Simulation summary

DFT-PBEsol gives antipolar Pbca-Hf0.5Zr0.5O2 with 6.25% of the host cations replaced by yttrium and 6.25% by tantalum (relaxed lattice parameters and positions (zero stress), one Hf14Zr14Y2Ta2O64 SQS, no configurational averaging) (remark: not checked against measurements) a relative energy with respect to the ferroelectric Pca2_1 phase of -13.9 meV per formula unit.
PBEsol on rescaled r²SCAN geometries predicts that a free-standing 0.78 nm thick (001) film of MoSi2 in I4/mmm (6 atomic layers, both faces Si-terminated and cut 1.29 Å above the next Mo layer, with 9.7 N atoms/nm² adsorbed in an ordered layer on the top face) (remark: this method missed its lab check on elements' work functions) has an average work function of the top and bottom surfaces of 4.58 eV.
B2GP-PLYP-D3(BJ)//ωB97X-D3(BJ) gives gaseous TaF5(PH3) (name: pentafluoro(phosphine)tantalum) (remark: not checked against measurements) an IP_vert of 11.95 eV, an IP_ad (cation is a complex of weakly interacting fragments) of 9.83 eV, an EA_vert of -0.02 eV, an adiabatic electron affinity of 0.76 eV and an anion vertical detachment energy of 1.58 eV.
RPBE//rev-vdW-DF2 gives the (310) surface of CuAl in C2/m (outer planes as cut: Al/Al/Al/Cu at depths of 0.0/0.1/0.2/0.5 Å, axes: 12.1 × 4.1 × 6.9 Å) (remark: not checked against measurements) a vacuum work function of 4.34 eV.
RPBE on rescaled r²SCAN geometries gives carbon trapped by the zirconium vacancy in cubic zirconium nitride in No. 225 (C adjacent to 1 N, with N of the host shifted off the regular lattice sites) (remark: not checked against measurements) a ZPE-uncorrected E_bind(C_i–vacancy) with attraction taken as positive of 0.87 eV and an E_b(C–vacancy) for interstitial C (positive = bound, incl. r²SCAN ZPE) of 0.84 eV.
rev-vdW-DF2 gives CuCl on Al-terminated theta-phase CuAl2(001) with a preadsorbed CH3CH(CH2)CH3 density of 3.4 × 10¹⁴ cm⁻² (cell cross-section 1.46 nm^2) (remark: this method missed its lab check on clean surfaces; the surface itself rearranges; an adsorbed state may be short-lived) a shift in adsorption energy vs. the clean surface (positive if weaker) of 0.05 eV.
one-shot HSE06 on r²SCAN+rVV10 orbitals and geometries gives a free-standing (010) film of 6 cation layers cut from monoclinic (P21/c) Hf0.5Zr0.5O2 (Hf and Zr in alternate planes, with 1 × (O replaced by NH) on each face per 27 Å² cell) (remark: not checked against measurements; sensitive to the arrangement of H) a Δ(E_vac − E_VBM) relative to the bare film (bulk VBM, mean of the two faces) of -1.12 eV.
rev-vdW-DF2 predicts that an ordered monolayer of the alkyne C12H5F17 (Si-H* + R-C≡CH → Si-CH=CHR*, R = 1H,1H,2H,2H-perfluorodecyl) on H–Si(111) (one H on each surface Si) (2.61 molecules/nm², 1 per cell) (remark: this kind of calculation missed its lab check) has a monolayer thickness (top atom of the uncoated surface to top atom of the molecules, excluding H) of 12.7 Å.